First-principles data

r2SCAN-D4//ωB97X-D3(BJ) gives gaseous In(NEtMe)3 (name: tris(ethylmethylamido)indium) (remark: not checked against measurements) an IE_v of 6.57 eV, an adiabatic ionization potential of 6.48 eV, an EA_ad of 1.05 eV and a VDE (anion) of 1.56 eV.
rev-vdW-DF2 gives adsorbed TiCl on the silicon-terminated (210) surface of TiSi (indexed with b < c < a) a d(Ti_ads–Si_surf), shortest of 2.42 Å, a shortest Ti-Ti bond length at the adsorbate/surface interface of 2.80 Å, a d(Cl_ads–Ti_surf), shortest of 2.56 Å and a d(Ti–Cl) in the adsorbate of 2.35 Å.
RPBE//r2SCAN+rVV10 gives the reaction Hf* + 4 F* + 2 Hhfac(g) → Hf vacancy + HfF2(hfac)2(g) + 2 HF(g) at a top Hf atom (originally bonded to 6 F) on amorphous HfF$_4$ (a-HfF$_4$) (lateral cell area of 1.39 nm²) (remark: r2SCAN+rVV10 missed its lab check on which materials etch; one site of one small amorphous model) an overall energy of reaction per atom etched of 1.04 eV.
HSE06 gives the point defect Ru$_{\mathrm{i}}$ in α-Al$_2$O$_3$ (total magnetization (μB): 2 for q = +4, 1 for q = +3) (remark: the same atoms are lower as another defect; it has rearranged away from the named sites; an unsure charge correction) a transition level ε(+4/+3) measured from the VBM of 1.00 eV and a transition level ε(+4/+3) measured down from the CBM of 7.12 eV.
HSE06 predicts that an O vacancy with added N near the interface of amorphous Al2O3 on amorphous In3GaZn2O8 (0.6 Å into the amorphous In3GaZn2O8 from interface 2) (remark: one site in one model; this method missed its lab check) has an isotropic hyperfine coupling constant A$_{iso}$ of the 14N nucleus with the most spin density, charge state +3 of 21.7 MHz.
rev-vdW-DF2 predicts that the reaction CH2C(C)C(C)CO* → CH2C(C)CC* + CO* on Ru(0001) (remark: this method missed its lab check) has an E$_{TS}$ − E$_{IS}$, with the adsorbed reactant as initial state of 0.65 eV.
r2SCAN+rVV10//PBE0-D3(BJ) gives the gas-phase reaction Ta(N(CH3)2)5 → TaH(N(CH3)2)4 + CH3NCH2 (remark: the same calculation in ωB97M-V missed its lab check on main-group barriers; the saddle lies below the separated products) a single-step activation enthalpy at 298 K of 156.5 kJ mol⁻¹.
DD-RSH-CAM predicts that the point defect Ir$_{\mathrm{B}}$ in h-BN (remark: spin-orbit coupling matters here, and is left out; less sure for a partly filled d or f shell) has a transition level ε(-1/-2) measured from the VBM of 5.39 eV, a transition level ε(-1/-2) measured down from the CBM of 1.34 eV, a transition level ε(-2/-3) measured from the VBM of 5.95 eV and a transition level ε(-2/-3) measured down from the CBM of 0.78 eV.
RPBE//rev-vdW-DF2 predicts that the decomposition step of surface-bound cyclic C(CHCH)CCCHCHCH to cyclic C(CHC)CCCHCHCH plus adsorbed H on Mo(321) has an E$_{TS}$ − E$_{IS}$, with the adsorbed reactant as initial state of 0.47 eV.
LC-ωPBE-D3(BJ)/SMD//B3LYP-D4 predicts that the aqueous cleavage of the W-O bond of WO2(OH)-OWO2OH (a cluster model of WO3) by OH⁻ (2 further explicit waters, etchant at 1 mol/L, hydrolysis) (remark: this method missed its lab check; includes the metal's uptake of water; the metal may hold too few waters; forms with a further bridge, which can be much lower, were left out) has a Gibbs energy change ΔG for forming the prereaction complex from the separated reactants at 25 °C of -101.2 kJ mol⁻¹, a free energy barrier to W–O bond breaking measured from the isolated reactants at 25 °C of -85.6 kJ mol⁻¹ and a free energy of the product complex with respect to the isolated reactants at 25 °C of -93.6 kJ mol⁻¹.
PBEsol gives randomly distributed O interstitials in RhAl in #221 (c = 6.1/100 per lattice site) a density of states at the Fermi level of 0.25 states/(eV atom).
LDA + Kubo-Greenwood on PBEsol geometries predicts that randomly placed Al vacancies in HfAl in Cmcm (6.2 per 100 lattice sites, or 12% of the Al sites, atoms at rest, averaged over directions) (remark: not checked against measurements) has a residual (zero-temperature) resistivity of 100 micro-ohm cm and a specific residual resistivity of the defects ρ$_0$/c of 16 μΩ cm per % of sites.
r2SCAN+rVV10 gives the reaction O-H* + Si2Cl6 → O-SiCl3* + SiHCl3 (first ligand exchange; SiCl3 = trichlorosilyl) on (101) face of α-cristobalite (SiO$_2$) bearing 4.9 single silanols (≡Si–OH) per square nanometre (periodic cell with a 1.63 nm² cross section) a calculated thin-slab band gap with surface states for the starting surface of 6.71 eV and a calculated thin-slab band gap with surface states for the activated complex of 3.77 eV.
r2SCAN predicts that Bi$_{\mathrm{Si}}$-Sb$_{\mathrm{Si}}$ in diamond cubic Si (q = 0) (remark: such values missed their lab check; one k-point can split like atoms by about 0.3 eV; the frozen core may make Si's shifts 10 to 20% too large) has a ΔE$_B$(Si 2p) relative to the perfect crystal (initial state, mean of 3 atoms 2.8 Å from the defect centre) of 0.22 eV, a ΔE$_B$(Si 2p) relative to the perfect crystal (initial state, mean of 3 atoms 3.7 Å from the defect centre) of 0.06 eV, a ΔE$_B$(Si 2p) relative to the perfect crystal (initial state, mean of 2 atoms 3.9 Å from the defect centre) of 0.11 eV, a ΔE$_B$(Si 2p) relative to the perfect crystal (initial state, mean of 3 atoms 4.3 Å from the defect centre) of 0.03 eV, a ΔE$_B$(Si 2p) relative to the perfect crystal (initial state, mean of 2 atoms 4.4 Å from the defect centre) of 0.04 eV and a ΔE$_B$(Si 2p) relative to the perfect crystal (initial state, mean of 3 atoms 4.8 Å from the defect centre) of 0.05 eV.
r2SCAN-D4/SMD//B3LYP-D4 gives the Ge(SiH$_3$)(OH)$_2$-SiH$_3$ + Br$_2$ reaction in water (Ge–Si bond oxidation, cluster model of SiGe) (+3 explicit H2O, 1 M etchant, 1-step oxidation) (remark: this method missed its lab check) a Gibbs energy change ΔG for forming the prereaction complex from the separated reactants at 25 °C of 19.2 kJ mol⁻¹, a Gibbs free energy of the transition state (Ge–Br and Si–Br formation, Ge–Si and Br–Br cleavage) relative to the separated reactants at 25 °C of 47.1 kJ mol⁻¹ and a free energy of the product complex with respect to the isolated reactants at 25 °C of -285.7 kJ mol⁻¹.
r2SCAN gives a Ga atom (bonded to 4 O; 3.51 Å from the defect) at interstitial H (charge -1; as H on metal; nearest metals In at 1.7 Å, In at 2.0 Å, Ga at 2.6 Å, Ga at 2.7 Å and Ga at 3.5 Å) in amorphous indium gallium zinc oxide with an atomic ratio of In:Ga:Zn = 3:2:1 (remark: not checked against measurements; a learned potential made the glass; usually not the lowest form at this charge; without the cell's charged background, about 0.2 eV higher per unit of positive charge; with the core hole its sign may differ) a Ga 1s binding energy shift in the initial-state approximation, relative to the Ga mean in the pristine film of 0.23 eV and an initial-state Ga 1s core-level shift (CLS) from the same atom's binding energy in the pristine structure of 0.07 eV.